Crystal	Symmetry	Functional	Remark	Energy of mixing from Rb2ZrBr6 and Rb2ZrCl6 in the Fm-3m structure [meV/atom]
Rb2ZrBr3Cl3	Fmm2, No. 42	B3PW91	doubtful: it includes the strain energy of another functional's geometry	1.284
Rb2ZrBrCl5	I4mm	DFT-LDA	doubtful: it includes the strain energy of another functional's geometry	3.136